First-principles data

alpha-quartz silica, nitrogen-for-oxygen substitution adjacent to sodium in an interstitial position, charge +1, spin 1/2, about C1 symmetry, nucleus: Na with 5 O at 2.16 to 2.53 Å and 1 N at 2.43 Å, part of the defect, 2.43 Å from the atom with the most spin / DD-PBE0 on HSE06 geometries (remark: the isotropic part lacks core polarization) / ²³Na Fermi contact term: -4.82 MHz / anisotropic ²³Na hyperfine constant b (A∥ = a + 2b): 0.70 MHz